DFT results

initially bare GaN(10-10), after replacing 2 N by 3 O at 2.0 places per nm², 0.99 nm² cell by r²SCAN+rVV10 → ⟨q$_{Bader}$⟩, added O, CN_Ga = 3 -1.33 e, ⟨d(O–Ga)⟩ for added O bonded to 3 Ga 1.896 angstrom
initially bare (111)-oriented Cu$_2$O after a surface uptake of 7.3 × 10¹⁴ HCl/cm², 1.24 nm² cell by r²SCAN+rVV10 (remark: a rebuilt layer, which a real surface needn't reach) → ⟨q$_{Bader}$⟩, added Cl, CN_Cu = 2 -0.59 e, ⟨d(Cl–Cu)⟩ for added Cl bonded to 2 Cu 2.230 angstrom
fluorinated (111) surface of bixbyite Y$_2$O$_3$ with 3.1 bridging F atoms per nm², following adsorption of 1.0 HF per nm², 1.94 nm² cell by r²SCAN+rVV10 → ⟨q$_{Bader}$⟩, added H, CN_O = 1 0.56 e, ⟨d(H–O)⟩ for added H bonded to 1 O 0.963 angstrom
HBr/m-HfO$_2$($\bar{1}$11) at a coverage of 10.7 HBr per nm², starting from the clean surface, 1.31 nm² cell by r²SCAN+rVV10 (remark: a rebuilt layer, which a real surface needn't reach) → ⟨q$_{Bader}$⟩, added Br, CN_H = 1 -0.19 e, ⟨d(Br–H)⟩ for added Br bonded to 1 H 1.443 angstrom